DFT-r2SCAN run on NaZn4AsTe3 in P63mc (remark: without LO-TO splitting) finished: highest Γ-point phonon frequency = 262 1/cm
DFT-r2SCAN run on Sc₃GaN in Pm3̄m finished: unscreened plasma frequency ω_p from the r²SCAN functional = 3.11 eV, r2SCAN resistivity of a square wire of width 8 nm at 300 K = 49.6 micro-ohm cm, phonon-limited resistivity at 77 K from the Ziman formula (r2SCAN) = 1.86 micro-ohm cm, r2SCAN relative temperature coefficient of the electron-phonon resistivity, d(ln ρ)/dT, at 300 K = 0.42 % per K, Drude relaxation time at 300 K = 23.0 fs, maximum-to-minimum directional resistivity ratio from the r²SCAN functional = 1
DFT-r2SCAN run on Na2MgSnS4 in P2/m finished: mass density = 3.25 g/cm^3, energy above the lowest-energy combination of other phases = 3 meV/atom, cohesive energy = 3.56 eV/atom
DFT-HSE06 run on TbRu₂Sb in Fm3̄m (remark: 4f levels left out) finished: theoretical E_g (direct) = 0.27 eV
r²SCAN+rVV10 run on KGe5As5P2 in P21/c finished: formation energy from the elements = -0.15 eV/atom
DFT-PBEsol run on Ba₂Pt₄Sb₂S in P3̄m1 finished: V/N = 23.7 Å³ per atom
r²SCAN+rVV10, averaged at 300 K run on chalcopyrite ZnGeP2 in I-42d finished: direction-averaged hole mass = 0.39 m_0; vs experiment: hole mass = 0.5 m_e (chalcopyrite)
r²SCAN, from the Fermi surface run on ReGa₃ in Cmmm finished: mean plasma frequency = 0.79 eV